Simulation summary

compound; symmetry; case; theory; calculated smallest direct gap [eV]
BaSrHf2O6; P4/mmm; +1% biaxial strain in the (110) plane; PBEsol; 3.708